1. B4 ZnO, $\mathrm{Sn_{Zn}}$ defect, charge +1, spin 1/2, about C3v symmetry, nucleus: O with 4 Zn at 1.97 to 2.02 Å, 3.17 Å from the atom with the most spin: hybrid DFT (HSE06) (remark: probably depends on the cell's size) oxygen-17 hyperfine interaction tensor eigenvalue closest to zero -29.4 MHz, ¹⁷O A-tensor eigenvalue of intermediate magnitude -29.4 MHz, oxygen-17 hyperfine interaction tensor eigenvalue farthest from zero -33.9 MHz, core-polarisation term of the isotropic ¹⁷O HFCC 0.39 MHz
2. amorphous-phase InGaZnO$_4$, Zn atom (bonded to 5 O; 3.89 Å from the defect) at an O vacancy holding one H (charge +1; as H on metal; the missing O was bonded to 1 In, 1 Ga and 2 Zn; nearest metals Zn at 2.1 Å, Ga at 2.1 Å, In at 2.1 Å, Zn at 2.3 Å and Zn at 3.3 Å): DFT (r2SCAN) (remark: such values missed their lab check; a learned potential made the glass) nuclear quadrupole coupling constant C_Q of ⁶⁷Zn -16.8 MHz, electric field gradient asymmetry parameter 0.88
3. N vacancy near the interface of Si$_3$N$_4$ on the polar faces of GaN, 4.0 Å into the amorphous Si3N4 from interface 2, the N face, (000-1), of GaN against Si3N4, at a site bonded to 3 Si: hybrid DFT (HSE06) (remark: one site in one model; this method missed its lab check) isotropic Si-29 hyperfine coupling constant of the atom with the largest spin density, charge state 0 -567.5 MHz
4. the aqueous cleavage of the Ge-Si bond of GeH3-SiH3 (a cluster model of SiGe) by HF2⁻, 3 further explicit waters, etchant at 1 mol/L, direct path with no adduct: LC-ωPBE-D3(BJ)/SMD//B3LYP-D4 (remark: this method missed its lab check; ωB97M-V's barriers for Ge and SiGe are far above those from measured etch rates) Gibbs energy of activation at 25 °C taken as the largest increase from the reactants or any preceding minimum 175.8 kJ mol⁻¹, decadic logarithm of the Eyring–Polanyi rate per bond in s⁻¹ at 25 °C with etchant at 1 mol dm⁻³ -18.0
5. isolated neutral He–Re diatomic system, lowest electronic state found, the interaction energy over the bare nuclei's repulsion: scalar-relativistic r2SCAN (remark: not checked against measurements) screening function of the repulsive pair potential at 0.1 Å 0.428, screening function of the repulsive pair potential at 0.125 Å 0.366, screening function of the repulsive pair potential at 0.15 Å 0.314, screening function of the repulsive pair potential at 0.2 Å 0.232, screening function of the repulsive pair potential at 0.25 Å 0.176, screening function of the repulsive pair potential at 0.3 Å 0.138
6. α-cristobalite SiO$_2$(101) slab with single (Q3) silanols at a coverage of 4.9 nm⁻², C atom (in C8H12HfNO2; bonded to 3 H and N; one of 2 alike) of the adsorbed product of the step O-Hf(C5H5)(NMe2)2* + HCOOH → O-Hf(C5H5)(NMe2)(O2CH)* + HNMe2 (earlier: HfCp(NMe2)3 binds at O-H and loses NMe2 as HNMe2), coverage 0.61 per nm²: r2SCAN ΔSCF on r2SCAN+rVV10 geometries (remark: its lab check passed, but had no case like this; the product may have lower forms) C 1s core-electron binding energy (CEBE) from the adsorbate-free substrate's vacuum level on a scale anchored to one measured line 290.89 eV
7. gas-phase DI channel e⁻ + RhH(CO)$_4$ → 2e⁻ + Rh(CO)$_4$⁺ + H: r2SCAN-D4//ωB97X-D3(BJ) (remark: not checked against measurements) thermochemical threshold at 0 K 9.77 eV
8. wurtzite-phase Al$_{0.67}$Sc$_{0.33}$N(0001) capacitor with RuO$_2$-terminated SrRuO$_3$(001) top and bottom electrodes shorted together, 8 cation planes thick, ordered alloy with zigzag chains of the rarer cation, cubic perovskite SrRuO3 strained to fit the film, single domain: PBEsol on r2SCAN+rVV10 geometries (remark: not checked against measurements; the electrode is strained by up to 6.2%; an electrode reconstructed; an interface reacted; a band edge is near the Fermi level in r2SCAN+rVV10, so carriers may spill into the film) out-of-plane electric field in the film (negative when opposite to the polarization) -7.1 MV/cm
9. H in-diffusion saddle point for the Si termination of IrSi(011), axes b < a < c, the most weakly bound atom of an adsorbed layer of 10.2 H atoms/nm² (8 per cell), with the others left on the surface, between its most stable site on the surface and that up to 2.15 Å deep: rev-vdW-DF2 greatest distance moved by a host atom under the combined influence of the cell's H atoms 0.49 Å, energy cost of the host-lattice distortion caused by all H atoms in the cell together 1.22 eV
10. monoclinic HfO$_2$(-111) fluorinated to 18.3 F atoms/nm², C atom (bonded to O and Mo; one of 6 alike) of intact adsorbed Mo(CO)6, coverage 0.76 per nm²: r2SCAN on r2SCAN+rVV10 geometries (remark: the surface is metastable, as it has a lower form; a bond of the surface opens) ground-state partial charge on C from Bader analysis 0.94 e, Bader charge of C with the core hole (hole charge included) 0.41 e, increase in the adsorbate's Bader electron population with the core hole (an overestimate of the charge transfer) 0.05, initial-state C 1s CLS range over like atoms (max − min) 0.61 eV
11. SiF$_2$I* → SiF$_2$* + I* on the Si-terminated tetragonal WSi$_2$(112) surface: RPBE//rev-vdW-DF2 (remark: the saddle has no imaginary mode on a rigid slab; the surface itself rearranges) activation energy (E$_a$) relative to the adsorbed reactant state 0.36 eV
12. (CH3)3CNH2 adsorbed on Si-terminated TaSi2(10-12): r2SCAN+rVV10//rev-vdW-DF2 (remark: the same calculation in rev-vdW-DF2 missed its lab check on binding energies) harmonic Gibbs free energy of adsorption at 10 Pa and 200 °C 0.08 eV, harmonic Gibbs free energy of adsorption at 10 Pa and 300 °C 0.34 eV, harmonic Gibbs free energy of adsorption at 10 Pa and 400 °C 0.60 eV